Calculated properties

With r2SCAN, we obtain for Sb on Ge(001) an interface energy of 0.45 J m-2.

Calculations on the I4/mcm Ta₂Si(101)/P2₁/c TaON(111) interface with r2SCAN+rVV10 with HSE06 band edges (remark: this method failed a lab check: a barrier's change between two metals on one substrate) yield an electron injection barrier of 0.24 eV and a hole injection barrier of 2.84 eV.